DFT results

We ran MACE-MPA-0+D3(BJ) (machine-learned potential) on PrSCl in P4/nmm, No. 129 (+2.4% shear deformation between [110] and [001]) and found that its ΔE vs. the undeformed cell is 1.356 meV atom⁻¹ and its shear stress is 0.801 GPa.